DFT results

We ran r2SCAN+rVV10 on an In atom (bonded to 3 Cl, and to 2 O of the surface) of intact adsorbed InCl3 on amorphous HfO₂ with a surface OH density of 6.7 nm⁻² (adsorbed at a surface density of 0.84 × 10¹⁴ per cm²) (remark: one small patch, and a learned potential made the glass) and found that its d_min(In–Cl) is 2.40 angstrom, its d_max(In–Cl) is 2.58 angstrom, its minimum adsorbate–substrate bond length d(In–O) is 2.11 angstrom, its largest In(adsorbate)–O(surface) bond distance is 2.17 angstrom and its height relative to the topmost heavy atom of the surface before adsorption is -0.1 angstrom.